Calculations on HfCl4 adsorbed on a full inhibitor layer of trimethoxy(propyl)silane (bound by Si(nPr)(OMe)3 + H* → SiC5H13O2* + CH4O; 1.6 per nm²) on amorphous Ta2O5 surface with an OH density of 4.7 nm⁻² (supercell area of 1.27 nm²) with transition-state theory on ωB97M-V//r2SCAN+rVV10 (remark: not checked against measurements; one patch of a glass that a learned potential made; the slab has a lower form; with estimated vibrations) yield a Arrhenius activation energy of molecular desorption (250 °C) of 1.50 eV, a log10 of the rate constant of molecular desorption in s⁻¹ (150 °C) of -0.8, a log10 of the rate constant of molecular desorption in s⁻¹ (250 °C) of 2.6 and a log10 of the rate constant of molecular desorption in s⁻¹ (350 °C) of 5.0.
Calculations on the reaction In(CH3)3(g) → In(CH3)2* + CH3* (dissociative adsorption; In(CH3)2 goes to the N atom and CH3 to the In atom) at two bonded surface atoms (bare In and bare N) on clean (10-10) surface of InN (surface supercell of 1.61 nm²) with RPBE//r2SCAN+rVV10 (remark: not checked against measurements) yield an adsorption energy before reaction (negative if bound) of -0.45 eV and a reaction energy (from the separated reactants to the product) of -1.27 eV.
Calculations on a pair of neutral V and Ir atoms in vacuum (lowest potential curve found, separated-atom asymptote set to zero) with scalar-relativistic Hartree-Fock (remark: not checked against measurements) yield an interaction energy (0.3 Å apart) of 9859.0 eV, an interaction energy (0.35 Å apart) of 6582.5 eV, an interaction energy (0.4 Å apart) of 4490.1 eV, an interaction energy (0.45 Å apart) of 3142.8 eV, an interaction energy (0.5 Å apart) of 2261.9 eV and an interaction energy (0.6 Å apart) of 1243.3 eV.
Calculations on the aqueous cleavage of the Si-Si bond of Si(SiH3)F2-SiH3 (a cluster model of silicon) by HF2⁻ with NH4⁺ (3 further explicit waters, etchant at 1 mol/L, its parts already together, associative path) with ωB97M-V/SMD//B3LYP-D4 (remark: this method missed its lab check) yield an electronic energy of the reactant complex relative to the separated reactants of -37.6 kJ/mol, an electronic energy of the first transition state relative to the separated reactants (Si-F forms) of -36.5 kJ/mol, an electronic energy of the first intermediate relative to the separated reactants (adduct) of -54.2 kJ/mol, an electronic energy of the second intermediate relative to the separated reactants (with the bond broken and a new group on the center) of 3.3 kJ/mol, an electronic energy of the third intermediate relative to the separated reactants (with the bond broken and a new group on the center) of -21.0 kJ/mol and an electronic energy of the fourth transition state relative to the separated reactants (2 H transfers) of -21.1 kJ/mol.
With r2SCAN+rVV10, we obtain for polar orthorhombic (Pca21) HfO2 with Sr on 3.12% of the cation sites and compensating vacancies on 1.56% of the O sites ((001) film at +2% biaxial strain, one quasi-random Hf31SrO63 cell, single domain, axis 1 the long one and 3 along the polarization as counted from fluorite) (remark: not checked against measurements) a piezoelectric constant e33 of -2.06 C/m², a piezoelectric constant e31 of -2.94 C/m², a piezoelectric constant e32 of -1.94 C/m², a piezoelectric constant e15 of -0.60 C/m² and a piezoelectric constant e24 of 0.35 C/m².
Calculations on the elementary step *Ni(tmeda)Cl2 + *Al(CH3)2 → *Ni(tmeda)Cl + *Al(CH3)2Cl on NiAl(110) (Al/Ni-terminated) (tmeda: tetramethylethylenediamine) with RPBE//rev-vdW-DF2 (remark: this method puts whole depositions too far uphill) yield a reaction energy (each species adsorbed separately) of -0.81 eV.
Calculations on Me3In adsorbed on clean Pd(111) (coverage 0.95 per nm², reacted: split into InCH3 (on Pd) and 2 × CH3 (on Pd), 2 In-C bonds opened) with r2SCAN+rVV10 yield a shortest bond from adsorbate In to surface Pd of 2.58 Å and a shortest bond from adsorbate C to surface Pd of 2.03 Å.
With transition-state theory on optB88-vdW//r2SCAN+rVV10, we obtain for the reaction O-H* + Ru(EtCp)2 → O-Ru(EtCp)* + EtCpH (Ru(EtCp)2 = bis(ethylcyclopentadienyl)ruthenium) at a full inhibitor layer of acetylacetone (enol) (bound by Hacac + OH* → C5H7O2* + H2O; 3.0 per nm²), less one molecule per cell, on hydroxylated (-111) surface of monoclinic ZrO2, with 4.5 bridging OH groups per nm² (1.33 nm² surface unit cell, gas-phase pressure of 10 Pa) (remark: not checked against measurements; no saddle was found; the products lie above the transition state; the reference layer relaxed to a lower form; with estimated vibrations) a log10 of the reaction probability per collision (250 °C) of -13.7.
With HSE06 ΔSCF on r2SCAN geometries, we obtain for an O atom (neighbours Ga at 1.80 Å (which has 4 O), Zn at 1.87 Å (4 O), In at 2.20 Å (6 O); 3.53 Å from the defect) at an O vacancy (charge 0; the missing O was bonded to 1 Ga and 2 Zn; nearest metals Zn at 1.8 Å, Zn at 2.4 Å, Ga at 3.5 Å, Zn at 3.6 Å and Zn at 3.6 Å) in a-InGaZnO4 (remark: not checked against measurements; a learned potential made the glass; it may ionize in a larger cell; includes a lasting rearrangement of the glass) a core-level O 1s binding-energy shift (relative to its element's mean in the defect-free film) of -0.42 eV.
With rev-vdW-DF2//r2SCAN+rVV10, we obtain for the reaction HCOOH → O2CH* + H* (by O-H scission, opening one of the surface's Si-N bonds) on amorphous Si3N4 with 4.3 NH2 and 4.3 NH per nm² (1.16 nm² cell) (remark: not checked against measurements; its edge-sharing tetrahedra may be unusually reactive; one patch of a glass that a learned potential made; the slab has a lower form) a reaction energy (from the separated reactants to the adsorbed products) of -0.81 eV.
Calculations on an oxygen self-interstitial next to phosphorus on the silicon site in α-quartz SiO2 in No. 154 (charge 0, spin 1/2, about C2 symmetry, nucleus: Si with 4 O at 1.61 to 1.62 Å, 3.2 Å from the atom with the most spin, mean of 2 alike) with r2SCAN on HSE06 geometries (remark: the isotropic part lacks core polarization) yield an isotropic ²⁹Si hyperfine coupling a of 5.44 MHz and an axial ²⁹Si hyperfine coupling b (A∥ = a + 2b) of -0.47 MHz.
Calculations on Mn-doped Σ5 (210)[001] symmetric tilt grain boundary in fcc Rh (substitutional at Rh site, 1.24 solute atoms/nm²) with LDA yield a magnetic moment of the Mn solute of 3.49 μB.
Calculations on an O atom (neighbours In at 2.15 Å (which has 6 O), In at 2.17 Å (6 O), In at 2.18 Å (5 O); 3.96 Å from the defect) at an O vacancy holding one H (charge 0; as H on metal; the missing O was bonded to 2 In and 1 Ga; nearest metals Ga at 1.6 Å, In at 2.2 Å, In at 2.7 Å, Ga at 3.1 Å and Ga at 3.4 Å) in a-In-Ga-O (cation ratio In:Ga = 1:2) with r2SCAN (remark: not checked against measurements; a learned potential made the glass; this form is never the stable one in HSE06) yield an isotropic ¹⁷O hyperfine coupling of -107 MHz, a principal ¹⁷O hyperfine value (smallest in size) of -96.0 MHz, a principal ¹⁷O hyperfine value (middle in size) of -96.0 MHz and a principal ¹⁷O hyperfine value (largest in size) of -130 MHz.
With PBEsol (partly with r2SCAN force constants) + T-matrix and Boltzmann transport, we obtain for a hydrogen interstitial defect in Si (+1 charge state, 1 × 10²⁰ defects per cm³, excluding phonon scattering by free carriers) (remark: the same calculation in r2SCAN missed its lab check on dopants that give free carriers; rough, as an atom is too loosely held to be harmonic; rough, as it relaxed to another structure than r2SCAN's; that move may be an artifact of one k-point; rough, as its distortion may be an artifact of one k-point) a mean phonon-defect scattering rate from the force-constant change alone (1 THz) of 0.040 ns⁻¹, a mean phonon-defect scattering rate from the force-constant change alone (1.5 THz) of 0.23 ns⁻¹, a mean phonon-defect scattering rate from the force-constant change alone (2 THz) of 1.0 ns⁻¹, a mean phonon-defect scattering rate from the force-constant change alone (3 THz) of 73 ns⁻¹, a mean phonon-defect scattering rate from the force-constant change alone (4 THz) of 51 ns⁻¹ and a mean phonon-defect scattering rate from the force-constant change alone (6 THz) of 35 ns⁻¹.
With rev-vdW-DF2, we obtain for Cu3Al in Pmmn an energy of a Fm-3m structure above this one of 0.024 eV/atom.
Calculations on the second transition state in the aqueous cleavage of the Si-C bond of Si(OH)3-C≡CH (a cluster model of a low-k film, as made or after a plasma) by F⁻ (3 further explicit waters, etchant at 1 mol/L, associative path; at this point: Si-C breaks) with B3LYP-D4/C-PCM yield a Si-C distance (bond to the leaving group) of 2.643 Å and a magnitude of the imaginary frequency of 158 cm-1.
Calculations on the gas-phase dissociative ionization e⁻ + CH2C≡CH → CH2C⁺ + CH + 2 e⁻ (parent molecule: propargyl radical) with B2GP-PLYP-D3(BJ)//ωB97X-D3(BJ) (remark: not checked against measurements) yield a thermochemical threshold energy at 0 K of 18.08 eV.
Calculations on the reactant-side complex (gas-phase protolysis, RhF6 + HI → RhF5I + HF) (quartet electronic state) with ωB97M-V//ωB97X-D3(BJ) (remark: not checked against measurements) yield an enthalpy at 298 K relative to the separated reactants of -132.9 kJ/mol.
Calculations on H_i diffusion in Ta2C in No. 164 (tunnelling ignored, direction of most rapid transport, along the (001) planes, exposed to 1 bar of H2 gas, dilute limit assumed, formation of compounds disregarded) with r2SCAN+rVV10 + harmonic transition-state theory on rescaled r2SCAN geometries and vibrations (remark: not checked against measurements; beyond the dilute limit, so only a formal value) yield a log10 of the permeability in atoms/(m s) (100 °C) of 15.2.
Calculations on one W atom on a free-standing trigonal-prismatic (1H) MoS2 monolayer lacking one S atom in the upper face and the S atom directly beneath it with r2SCAN+rVV10 (remark: not checked against measurements; leaving the opening costs more) yield a barrier to pass through the sheet from where it lands of 2.85 eV.
With RPBE, we obtain for cluster of 6 Al atoms on W(110) (lowest-energy isomer identified, without surface reaction) (remark: the same calculation in r2SCAN+rVV10 missed its lab check) a binding energy per atom against isolated adatoms (positive if bound) of 0.33 eV, an energy to detach one atom as an isolated adatom of 0.41 eV, an energy per atom relative to the bulk metal of -0.75 eV, a binding energy per atom against free atoms (positive if bound) of 3.91 eV, an energy to split into adsorbed clusters of 4 and 2 atoms of 0.43 eV and an energy to split into adsorbed clusters of 3 and 3 atoms of 0.57 eV.
Calculations on the vapor-phase elimination of atomic H from Ta(O)H2 to give Ta(O)H with PBE0-D3(BJ)//ωB97X-D3(BJ) (remark: not checked against measurements; a ground state's spin is unsure) yield a bond dissociation energy at 0 K of 3.14 eV.
With ωB97M-V/SMD//B3LYP-D4, we obtain for Si–Cl bond cleavage in SiCl3-Cl by HF in aqueous solution (associative pathway, 3 additional explicit waters, etchant concentration 1 mol/L) (remark: this method missed its lab check) a Gibbs energy of the reactant complex relative to the separated reactants (25 °C) of 34.7 kJ/mol, a Gibbs energy of the first transition state relative to the separated reactants (Si-F forms and 2 H transfers, 25 °C) of 58.1 kJ/mol, a Gibbs energy of the intermediate relative to the separated reactants (adduct, 25 °C) of -0.1 kJ/mol, a Gibbs energy of the second transition state relative to the separated reactants (Si-Cl breaks, 25 °C) of 11.7 kJ/mol and a Gibbs energy of the product complex relative to the separated reactants (25 °C) of -7.4 kJ/mol.
With transition-state theory on RPBE//r2SCAN+rVV10, we obtain for the ligand transfer F* + HCl → Cl* + HF, which hands Cl to a top Hf atom (originally bonded to 6 F) on HfF4 (100) surface (cell area 1.52 nm²) (remark: r2SCAN+rVV10 missed its lab check on barriers; the products lie above the transition state) a log10 of the rate of crossing the barrier in s⁻¹ (from the gas at 1 Torr, per free site, 150 °C) of -3.9, a log10 of the rate of crossing the barrier in s⁻¹ (from the gas at 1 Torr, per free site, 250 °C) of -2.7 and a log10 of the rate of crossing the barrier in s⁻¹ (from the gas at 1 Torr, per free site, 350 °C) of -1.9.
With r2SCAN, we obtain for a Zn atom (bonded to 4 O; 3.45 Å from the defect) at interstitial H (charge -1; as H on metal; nearest metals Zn at 1.6 Å, Zn at 1.9 Å, Zn at 2.4 Å, Zn at 2.4 Å and Zn at 2.9 Å) in a-In-Zn-O (cation ratio In:Zn = 1:5) (remark: such values missed their lab check; a learned potential made the glass; usually not the lowest form at this charge; the sign means little, as η is near 1) a quadrupole coupling C_Q of ⁶⁷Zn of 9.6 MHz and a field-gradient asymmetry η of 0.95.
With PBEsol, we obtain for the tetragonal polymorph of HfO2 (P42/nmc) with 6.25% of its cation sites taken by Al and 6.25% by Nb (film constrained in plane to the (001) net of the polar phase, biaxially strained by -2%, own lowest-energy orientation, alloy modeled by one Hf28Al2Nb2O64 SQS) (remark: not checked against measurements; the tetragonal cell is distorted, and is tetragonal only on average) a mean optical permittivity of 5.10.
Calculations on gaseous Mo(NH2)3 (name: triamidomolybdenum) with ωB97M-V//ωB97X-D3(BJ) yield a change in the cation's energy on relaxing from the neutral's geometry of -1.39 eV.
With r2SCAN ΔSCF, we obtain for a Ga atom (neighbours O at 1.79, 1.84, 1.85 and 1.87 Å; nearest metal Zn at 2.63 Å) in a-In–Ga–Zn–O with cation ratio In:Ga:Zn = 1:1:2 (quenched, defect-free, sample ID 6) (remark: not checked against measurements; a learned potential made the glass) a core-level Ga 2p binding-energy shift (relative to its element's mean in the defect-free film) of -0.41 eV.
With a collision-limit estimate on ωB97M(2)//PBE0-D3(BJ), we obtain for the gas-phase reaction [Sr(OiPr)2]2 → 2 Sr(OiPr)2 (remark: not checked against measurements) a log10 of an upper bound on the high-pressure rate constant in s⁻¹ (200 °C) of -7.0, a log10 of an upper bound on the high-pressure rate constant in s⁻¹ (300 °C) of -1.9 and a log10 of an upper bound on the high-pressure rate constant in s⁻¹ (400 °C) of 1.6.
Calculations on the reaction Si-Si + NH3 → Si-NH2 + H-Si of one molecule with one Si-Si bond in hydrogenated amorphous silicon carbide (SiC:H) with 42% H (modelled as Si40C44H60) (at one 2.31 Å bond picked as typical, with the attacked Si bonded to 1 H, 2 C and 1 Si, and the leaving Si to 2 C and 2 Si at angles of 103°, 113° and 114° to the bond) with r2SCAN+rVV10 (remark: the glass is a bond-switching model; other bonds change too) yield a zero-point correction to the transition-state energy (relative to the free gas and the empty glass) of -0.06 eV.
With CCSD(T)//ωB97X-D3(BJ), we obtain for the gas-phase dissociative electron attachment e⁻ + CF3COMe → CF3C(O)CH2⁻ + H (parent molecule: 1,1,1-trifluoroacetone) (remark: not checked against measurements) a thermochemical threshold energy at 0 K of 1.51 eV.
Calculations on a surface Hf atom (bonded to 6 O, and to S of the adsorbate; 3.3 Å below the adsorbate-free surface's top heavy atom) beside intact adsorbed HexSH on OH-terminated amorphous HfO2 (6.7 OH nm⁻²) (at a coverage of 0.84/nm²) with r2SCAN ΔSCF on r2SCAN+rVV10 geometries (remark: its lab check passed, but had no case like this; one small patch, and a learned potential made the glass; its calibration, in a metal, may not carry over; less sure for a transition metal in a compound) yield a core-level Hf 4f7/2 binding energy (from the vacuum level of the adsorbate-free surface, calibrated to one measured line) of 20.71 eV.